{"compound": "CsErMnBr6", "space_group": "P312", "method": "r²SCAN+U+rVV10", "magnetic moment at the manganese sites with 4f moments omitted [μB]": 4.57}
{"compound": "TbCuB5O10", "space_group": "Ibam", "method": "r2SCAN meta-GGA", "magnetic moment at the copper sites with 4f moments omitted [μB]": 0.71}
{"compound": "rhombohedral PaPm3Rb3S8", "space_group": "R-3m", "method": "r²SCAN+rVV10", "magnetic moment at the protactinium sites with 4f moments omitted [μB]": 0.90}
{"compound": "cubic Ga6MnTb2", "space_group": "Fm-3m", "method": "r2SCAN meta-GGA", "magnetic moment at the manganese sites with 4f moments omitted [μB]": 2.96, "magnetic moment at the gallium sites with 4f moments omitted [μB]": -0.04}